DFT results

Crystal; Symmetry; Case; Theory; Remark; Surface energy [J/m2]; experiment
(110)-oriented antifluorite lithium oxide surface; -; 8.1 Å film; r²SCAN; -; 1.10; -
(100)-oriented SnMgP surface; #129; 13.1 Å film; SevenNet-0 (machine-learned potential); -; 0.41; -
Sc3CoIn3Ge2; P-62m; (10-10) surface, 18.2 Å film; optPBE-vdW; doubtful: it includes the strain energy of another functional's geometry; 0.92; -
HfTaC2; P4/nmm; (100) surface, 6.4 Å film; r²SCAN; doubtful: it includes the strain energy of another functional's geometry; 3.65; -
(112̄0)-oriented ZnRh₂Sr surface; #166; 10.9 Å film; GAM; doubtful: it includes the strain energy of another functional's geometry; 0.87; -
BaO3; Aea2; (010) surface, 3.6 Å film; r²SCAN; -; 0.47; -
(112̄0)-oriented ordered Hg₀.₅Zn₀.₅S surface; #160; 4.0 Å film; SevenNet-0 (machine-learned potential); -; 0.16; -
(112̄0)-oriented ZnHf₂C surface; #166; 6.5 Å film; PBEsol; -; 2.48; -
(101̄0)-oriented PdRhAs surface; #189; 11.1 Å film; PBEsol; -; 1.60; -
(101̄1)-oriented Sn₄SbP₂ surface; #166; 10.5 Å film; LDA; doubtful: it includes the strain energy of another functional's geometry; 0.65; -
(100)-oriented RhRu₅ surface; #12; 4.7 Å film; LDA; doubtful: it includes the strain energy of another functional's geometry; 3.63; -
(110)-oriented GaRu₄Sc₅ surface; #123; 9.1 Å film; r2SCAN+rVV10; -; 2.16; -
beta-Nb2C; P-31m; (11-20) surface, 8.1 Å film; r²SCAN; -; 3.36; -
(110)-oriented Ru₄WV₅ surface; #123; 4.2 Å film; PET-MAD-S 1.6 (machine-learned potential); -; 2.60; -
NbWMo2C2; P21; (001) surface, 6.1 Å film; r2SCAN+D3(BJ); doubtful: it includes the strain energy of another functional's geometry; 3.72; -
(112̄0)-oriented Cd₅SSe₃Te surface; #160; 4.3 Å film; r²SCAN; -; 0.28; -
Zr3NbN3; Cmcm; (110) surface, 12.6 Å film; PBEsol; -; 3.07; -
(001)-oriented K2NiF4-type dicalcium silicate surface; #139; 5.8 Å film; r²SCAN; -; 0.90; -
(100)-oriented PbKF₂Br surface; #63; 5.9 Å film; PET-MAD-S 1.6 (machine-learned potential); -; 0.33; -
(101)-oriented anatase titanium dioxide surface; -; 3.5 Å film; PBEsol; -; 0.48; TiO2 (anatase, I41/amd): mean surface energy = 0.7 J/m²
(100)-oriented Ni₇Fe₅ surface; #12; 10.5 Å film; HSE06; doubtful: it includes the strain energy of another functional's geometry; 1.88; -
(001)-oriented RuNb₃ surface; #63; 9.0 Å film; PBEsol; -; 2.65; -
(112̄0)-oriented WNb₃CN₃ surface; #156; 5.9 Å film; HSE12s; doubtful: it includes the strain energy of another functional's geometry; 3.49; -
PtPdTe2Se2; P21/c; (010) surface, 16.3 Å film; LDA; doubtful: it includes the strain energy of another functional's geometry; 0.64; -